First-principles data

With r2SCAN, we obtain for hafnium oxide (Hf₅O₂) (C2/c) a calculated density of 13.42 g/cm^3, an energy relative to competing phases of 24 meV/atom, a cohesive energy Ec of 7.00 eV atom⁻¹ and a density of states at the Fermi energy of 0.26 per eV per atom. With r2SCAN, we obtain for potassium nickel nitride (KNi₂₀N₄) (P4/mmm) a calculated density of 6.78 g/cm^3, an energy relative to competing phases of 92 meV/atom, a cohesive energy Ec of 4.46 eV atom⁻¹ and a density of states at the Fermi energy of 0.73 per eV per atom.